monoclinic TiSnSi (C2/c) | PBEsol | magnetic moment: 0.0 Bohr magnetons per atom
HfMnGe (Pnma) | r2SCAN | magnetic moment: 0.0 Bohr magnetons per atom
trigonal HgPd₂Te₃ (P3̄m1) | PBEsol | magnetic moment: 0.0 Bohr magnetons per atom
orthorhombic Th₄BS₃ (Cmmm) | r2SCAN | magnetic moment: 0.0 Bohr magnetons per atom